Computed values

With LAK with a full core hole on r2SCAN geometries, we obtain for an O atom (neighbours Zn at 2.02 Å (which has 4 O), In at 2.14 Å (6 O), In at 2.18 Å (6 O)) in amorphous indium zinc oxide with an atomic In:Zn ratio of 1:2 (defect-free, quenched sample 5, 1 eV broadening, energy scale calibrated to ZnO's measured peak) (remark: not checked against measurements; a learned potential made the glass) a maximum cross-section σ_max of the 1st of 4 O K-edge absorption peaks of 0.97 Mb, an O K-edge absorption cross section at the 2nd of 4 peaks of 0.57 Mb, a σ_abs at the 3rd of 4 O K-edge peaks of 0.55 Mb and a σ_abs at the 4th of 4 O K-edge maxima of 0.40 Mb.
Calculations on a Zn atom (bonded to 4 O at 1.96 to 2.01 Å) in amorphous gallium zinc oxide with an atomic Ga:Zn ratio of 1:2 (defect-free, quenched sample 3) with r2SCAN with semicore states (remark: such values missed their lab check; a learned potential made the glass; the sign means little, as η is near 1) yield a ⁶⁷Zn quadrupole coupling constant (C_Q) of -5.0 MHz.
Calculations on an O atom (neighbours Ga at 1.89 Å (which has 3 O), Ga at 1.90 Å (4 O), Ga at 1.92 Å (4 O); 2.17 Å from the defect) at an O vacancy holding one H (charge 0; as H on metal; the missing O was bonded to 1 In and 2 Ga; nearest metals Ga at 1.7 Å, In at 1.9 Å, Ga at 2.3 Å, Ga at 3.3 Å and In at 3.4 Å) in amorphous indium gallium oxide with an atomic In:Ga ratio of 1:5 with LAK on r2SCAN geometries (remark: not checked against measurements; a learned potential made the glass; this form is never the stable one in HSE06) yield a contact hyperfine parameter for O-17 of -88.0 MHz, a ¹⁷O HFC tensor principal value of least magnitude of -79.0 MHz, an intermediate-magnitude ¹⁷O A-tensor principal component of -79.0 MHz and a largest-magnitude ¹⁷O A-tensor principal component of -107 MHz.
With r2SCAN, we obtain for an unsupported Ø 0.82 nm nanowire with [0001] axial orientation, made of Pd2Al3 [P-3m1] (17 atoms per repeat, as Al10Pd7) an average relaxation-induced bond strain with respect to the ideal as-cut geometry of -1.7 % and a maximum internuclear distance across the wire of 7.1 Å.
Calculations on Ge impurity in TiC [Fm-3m] (rich limits set by the pure elements or spontaneous vacancies, ignoring other compounds) with r2SCAN (remark: not checked against measurements) yield an equilibrium activation energy for diffusion by the interstitial mechanism, relative to its most stable site (Ti-rich limit) of 7.01 eV and an equilibrium activation energy for diffusion by the interstitial mechanism, relative to its most stable site (C-rich limit) of 6.21 eV.
Calculations on polar Pca2₁ HfO2 with cation-site fractions of 3.12% La and 3.12% V (stress-free, one quasi-random Hf30LaVO64 cell) with PBEsol (remark: not checked against measurements) yield a lattice constant a of 5.259 Å, a unit-cell parameter b of 5.031 Å and a c-axis lattice parameter of 5.060 Å.
With LAK on r2SCAN geometries, we obtain for an H atom (neighbours In at 1.84 Å (which has 4 O), In at 1.91 Å (5 O); nearest O at 2.52 and 2.77 Å) at an O vacancy with one H 2.4 Å away (charge 0; as H on metal; the missing O was bonded to 2 In, 1 Ga and 1 Zn; the metals nearest to the vacant site are In at 2.0 Å, In at 2.0 Å, In at 2.6 Å, In at 3.3 Å and Ga at 3.5 Å) in amorphous In-Ga-Zn oxide (In:Ga:Zn = 5:1:3) (remark: a learned potential made the glass; the structure isn't a minimum in HSE06; it may ionize in a larger cell; this form is never the stable one in HSE06) a s-orbital spin population in the atom's PAW sphere of 0.008 electrons.
With PBEsol, we obtain for the Zn interstitial in cubic Sc2O3 (in the lowest form on its migration path) (remark: not checked against measurements) a lowest principal value of the elastic dipole tensor for q = +2, E_F = E_VBM (positive = expansive) of 7.3 eV, a second-largest principal value of the elastic dipole tensor P_ij at q = +2 with the Fermi level at the valence band edge (positive sign for expansion) of 7.3 eV and a largest eigenvalue of the defect force-dipole tensor at charge +2, with the Fermi level at the valence band edge (positive when the defect expands the lattice) of 9.4 eV.
With RPBE on rescaled r2SCAN geometries, we obtain for a free-standing 1.24 nm thick (111) film of TiSi2 [Fddd] (with a the shortest axis and c the longest, 20 atomic layers, both faces Si-terminated and cut 0.28 Å above the next Si layer, with 4.4 Cl atoms/nm² adsorbed in an ordered layer on the top face, 300 K, current along [1-10]) (remark: not checked against measurements) a width-normalized ballistic conductance of 6.75 G₀/nm, an area-specific ballistic conductance G_bal/A of 0.418 ×10¹⁵ S/m², an area-normalized ballistic conductance relative to bulk of 0.681 and a relative conductivity σ/σ_bulk (constant-τ approximation, same τ for both) of 0.300.
Calculations on gaseous Ir(NH2)3 (name: triamidoiridium) with binary-encounter-Bethe (BEB) theory on G0W0 levels//ωB97X-D3(BJ) (remark: not checked against measurements) yield a total electron-impact ionization cross section at 50 eV of 16.7 Å², a total electron-impact ionization cross section at 70 eV of 17.4 Å², a total electron-impact ionization cross section at 100 eV of 16.8 Å², a total electron-impact ionization cross section at 200 eV of 13.3 Å², a total electron-impact ionization cross section at 500 eV of 7.85 Å² and a total electron-impact ionization cross section at 1000 eV of 4.76 Å².
With HSE06-D3(BJ)//r2SCAN+rVV10, we obtain for the reaction B(C2H5)2* → BH(C2H5)* + C2H4(g) (β-hydride elimination; the group's β H atom goes to the B atom that bore the alkyl) at the two atoms of one dimer (Ge-B(C2H5)2 and Ge-H) on otherwise H-covered Si(001)-2×1, with its top layer of Ge (2.36 nm² cell) (remark: not checked against measurements; no saddle was found) an activation energy of 1.79 eV.
With PBEsol on r2SCAN+rVV10 geometries, we obtain for a free-standing (101) film of 6 cation layers cut from anatase (I41/amd) TiO2 (2×1 cell, bare, doped with 1 Mg for Ti and 1 O vacancy per 39 Å² cell, dopants in the outermost cation layer) (remark: the same calculation in r2SCAN+rVV10 missed its lab check) a magnesium segregation energy relative to the mid-slab position, negative values favorable of -0.668 eV per Mg.